Computed values

rVV10 predicts that PdTeSe (P3m1) (1 + 1 superlattice) has a near-Fermi-level density of states (DOS, window half-width ≈ 0.4 eV) of 0.475 states/eV per atom, a Hill shear modulus of 19.96 GPa, an E_Hill of 54.03 GPa, a Voigt-Reuss-Hill Poisson ratio ν_VRH of 0.354, a polycrystalline longitudinal sound velocity of 3.452 km/s and a transverse elastic wave velocity in the polycrystal of 1.643 km/s. BLYP gives rhombohedral Nb2Ta2Co6AgIr (#160) (1:1 superlattice) a near-Fermi-level density of states (DOS, window half-width ≈ 0.4 eV) of 1.346 states/eV per atom. vdW-DF3-opt1 predicts that φ-AgIn2 (#140) has a near-Fermi-level density of states (DOS, window half-width ≈ 0.4 eV) of 0.400 states/eV per atom. v2-sregTM gives ZnSnGePBi (P1) a near-Fermi-level density of states (DOS, window half-width ≈ 0.4 eV) of 0.184 states/eV per atom. PBEsol gives trigonal YLu (#164) (4:4 superlattice) a near-Fermi-level density of states (DOS, window half-width ≈ 0.4 eV) of 1.558 states/eV per atom. PBEsol predicts that tetragonal Eu4As2O (#139) has a near-Fermi-level density of states (DOS, window half-width ≈ 0.4 eV) of 2.277 states/eV per atom, a spin polarisation in the vicinity of the Fermi level of 98.52 % and a maximum local spin moment of 6.806 Bohr magnetons. HSE06 gives rhombohedral Hf2GaC (#160) a near-Fermi-level density of states (DOS, window half-width ≈ 0.4 eV) of 0.237 states/eV per atom. vdW-DF-C09 predicts that orthorhombic Ca2Pd2In (#71) has a near-Fermi-level density of states (DOS, window half-width ≈ 0.4 eV) of 0.535 states/eV per atom. M11-L predicts that LaCd3 (Fm-3m) has a near-Fermi-level density of states (DOS, window half-width ≈ 0.4 eV) of 0.353 states/eV per atom. HISS+SOC predicts that monoclinic VPdIr4 (#12) has a near-Fermi-level density of states (DOS, window half-width ≈ 0.4 eV) of 0.695 states/eV per atom. PBEsol+SOC predicts that tetragonal Mn4Al2InGa (#123) (1:1 superlattice) has a near-Fermi-level density of states (DOS, window half-width ≈ 0.4 eV) of 0.562 states/eV per atom, a maximum local spin moment of 2.412 Bohr magnetons and a largest magnitude of the atomic orbital moment μL of 0.023 Bohr magnetons. TM predicts that orthorhombic NbPt (#51) has a near-Fermi-level density of states (DOS, window half-width ≈ 0.4 eV) of 0.811 states/eV per atom.